Computed values

formula; space group; method; remark; energy of mixing from Zr6MnSn2 and Zr6MnPb2 in the P-62m structure [meV/atom]
hexagonal Zr6MnSnPb; P-6; WC; doubtful: it includes the strain energy of another functional's geometry; -0.262